DFT results

## NbZrHf2S8 (Pm)
rVV10 results
DOS near E_F (about ±0.4 eV): 0.335 states/eV per atom

## Co4Ni (Immm), (001) surface, 18.3 Å film
r²SCAN results
remark: doubtful: it includes the strain energy of another functional's geometry
γ_surf: 2.71 J/m²

## Au2RhBa5(100) surface (Pbam), t_film = 9.0 Å
MS0 results
theoretical band gap: 0.00 eV

## IrSc6Sb2 (P31m), point defect v_Sc⁰ (12-fold site), supercell size: 27 atoms
GGA-PBEsol results
DOS near E_F (about ±0.4 eV): 0.979 states/eV per atom

## Pt2ZrMg3 (Pmc2_1)
GGA-PBEsol results
DOS near E_F (about ±0.4 eV): 0.508 states/eV per atom
G_H: 27.23 GPa
polycrystalline Young's modulus (Hill): 74.81 GPa
VRH Poisson's ratio: 0.374
polycrystalline longitudinal sound velocity: 4.021 km s⁻¹
transverse elastic wave velocity in the polycrystal: 1.806 km s⁻¹

## Mg7Al (I4/mmm), neutral Mg interstitial, 40-atom cell
TPSS results
DOS near E_F (about ±0.4 eV): 0.416 states/eV per atom

## LaZrGe (I4/mmm), Bi substituting for Ge, 1 in 10
GGA-PBEsol results
ΔE_sub: 0.22 eV

## BiNiSe, thin film exposing the (001) face, thickness: approx. 9 Å
GGA-PBEsol results
DOS near E_F (about ±0.2 eV): 0.513 states/eV per atom

## Co (P6/mmm), (0001) surface, 8.8 Å film
GGA-PBEsol results
magnetic moment: 1.65 μB per atom

## Cr3Se8 (R-3), point defect Se_Cr⁰, 33-atom simulation cell, Se-rich chemical potentials
SevenNet-0 (machine-learned potential) results
defect formation enthalpy ΔH_f: 0.32 eV

## CuPdZrMg(110) surface (F-43m), t_film = 6.8 Å
r2SCAN+SOC results
remark: doubtful
DOS near E_F (about ±0.2 eV): 0.575 states/eV per atom

## AlRu2BiO6 (R3), point defect Ge_Al, substituted fraction x = 1/4
HSE results
net spin magnetic moment per cell: 7 Bohr magnetons
maximum atom-resolved spin moment: 1.262 Bohr magnetons